AgNaS4Y2 (Pm, #6)
functional: DFT (PBEsol)
mean electronic relative permittivity: 6.268
long-wavelength refractive index (mean over directions): 2.504

Cl3HgIPb2 (Cm, #8)
functional: DFT (r2SCAN)
mean electronic relative permittivity: 4.263
long-wavelength refractive index (mean over directions): 2.065

AcCuOTe (P4/nmm, #129)
functional: DFT (r2SCAN)
mean electronic relative permittivity: 7.394
long-wavelength refractive index (mean over directions): 2.719

Tl2Li3I5 (C2/m)
functional: DFT (PBEsol)
mean electronic relative permittivity: 4.965
long-wavelength refractive index (mean over directions): 2.228

CMgN2 (R-3m, #166)
functional: DFT-LDA
mean electronic relative permittivity: 3.363
long-wavelength refractive index (mean over directions): 1.834
birefringence (extraordinary less ordinary index): 0.541

BeCu2Cl4 (I-42m)
functional: DFT (r2SCAN)
mean electronic relative permittivity: 3.478
long-wavelength refractive index (mean over directions): 1.865
birefringence (extraordinary less ordinary index): -0.016

Ca2O4Si (Pbam, #55)
functional: DFT (PBEsol)
mean electronic relative permittivity: 3.756
long-wavelength refractive index (mean over directions): 1.938
experimental value: Ca2O4Si (larnite): refractive index = 1.715 (at 589 nm, single tabulated value)

AlSbTeZn (R3m, #160), ε_[1-100] = -2%, uniaxial
functional: DFT (PBEsol)
remark: doubtful
mean electronic relative permittivity: 10.48
long-wavelength refractive index (mean over directions): 3.238

BiLi2O4Sb (P2/m, #10)
functional: DFT (PBEsol)
remark: doubtful
mean electronic relative permittivity: 6.585
long-wavelength refractive index (mean over directions): 2.566

Al2Ca3Te6 (R3, #146), biaxial ε_∥ = -1%, (0001) plane
functional: DFT (PBEsol)
remark: doubtful
mean electronic relative permittivity: 7.369
long-wavelength refractive index (mean over directions): 2.715

Cd4PbS4Se (R3m, #160)
functional: DFT (PBEsol)
remark: doubtful
mean electronic relative permittivity: 7.019
long-wavelength refractive index (mean over directions): 2.649

Br3ClORbV (P1, #1)
functional: DFT (PBEsol)
remark: doubtful
mean electronic relative permittivity: 4.500
long-wavelength refractive index (mean over directions): 2.121

KRbS5 (Cm, #8), at the lattice parameters of RbKSe5
functional: EV93
mean electronic relative permittivity: 4.078
long-wavelength refractive index (mean over directions): 2.019

Ga4AlP3As2 (R3m)
functional: DFT (PBEsol)
remark: doubtful
mean electronic relative permittivity: 11.08
long-wavelength refractive index (mean over directions): 3.328

Al3P2As (I-4m2)
functional: HLE16
mean electronic relative permittivity: 6.973
long-wavelength refractive index (mean over directions): 2.641

GeMg4Se5 (I4/m, #87)
functional: DFT (r2SCAN)
mean electronic relative permittivity: 9.517
long-wavelength refractive index (mean over directions): 3.085

HfTiSnO6 (P312), at 4.5 GPa
functional: LDA+U
mean electronic relative permittivity: 5.331
long-wavelength refractive index (mean over directions): 2.309
birefringence (extraordinary less ordinary index): -0.218

ordered AlSi0.5Ge0.5P (Cm, #8)
functional: r²SCAN+D3(BJ)
remark: doubtful
mean electronic relative permittivity: 9.326
long-wavelength refractive index (mean over directions): 3.054

CaO6PbSrZr (R3, #146)
functional: DFT (PBEsol)
mean electronic relative permittivity: 5.066
long-wavelength refractive index (mean over directions): 2.251
birefringence (extraordinary less ordinary index): -0.050

Cu3TaSe2STe (Cm)
functional: r²SCAN+D3(BJ)
mean electronic relative permittivity: 6.883
long-wavelength refractive index (mean over directions): 2.623

ordered In0.5Al0.25Ga0.25P0.75As0.25 (Cm, #8), biaxial ε_∥ = -0.5%, (010) plane
functional: DFT (PBEsol)
remark: doubtful
mean electronic relative permittivity: 10.85
long-wavelength refractive index (mean over directions): 3.295

AlGaO2S2Zn (C2, #5)
functional: DFT (PBEsol)
mean electronic relative permittivity: 4.749
long-wavelength refractive index (mean over directions): 2.179

ScAlTe3 (P21/m)
functional: DFT (PBEsol)
remark: doubtful
mean electronic relative permittivity: 9.089
long-wavelength refractive index (mean over directions): 3.015

AsAuKRb (P21/m, #11)
functional: r²SCAN+D4
remark: doubtful
mean electronic relative permittivity: 6.211
long-wavelength refractive index (mean over directions): 2.492

Sr2ZrPbO6 (P21/c)
functional: DFT (r2SCAN)
mean electronic relative permittivity: 4.577
long-wavelength refractive index (mean over directions): 2.139

Cs2Ge2O3 (R-3m)
functional: GAM
remark: doubtful
mean electronic relative permittivity: 4.452
long-wavelength refractive index (mean over directions): 2.110

GaGeKS4 (I-4, #82)
functional: AK13
mean electronic relative permittivity: 3.954
long-wavelength refractive index (mean over directions): 1.989
birefringence (extraordinary less ordinary index): -0.065

ordered Cs0.5Rb0.5HCl2 (I422, #97)
functional: PBEsol+D3(BJ)
mean electronic relative permittivity: 2.508
long-wavelength refractive index (mean over directions): 1.584
birefringence (extraordinary less ordinary index): -0.105
lowest optical phonon at the zone centre (negative if imaginary): 35.04 cm⁻¹

F6Rb3Sb (R3, #146)
functional: DFT (PBEsol)
mean electronic relative permittivity: 2.318
long-wavelength refractive index (mean over directions): 1.523
birefringence (extraordinary less ordinary index): -0.026

ordered ZrTa1.5Nb1.5O6 (P1, #1)
functional: r²SCAN+D3(BJ)-ATM
mean electronic relative permittivity: 6.292
long-wavelength refractive index (mean over directions): 2.508

PdS8SrV2 (P-3, #147)
functional: DFT (r2SCAN)
remark: doubtful
mean electronic relative permittivity: 13.79
long-wavelength refractive index (mean over directions): 3.713

HgI4SnTl2 (C2/m, #12)
functional: DFT (PBEsol)
remark: doubtful
mean electronic relative permittivity: 8.429
long-wavelength refractive index (mean over directions): 2.903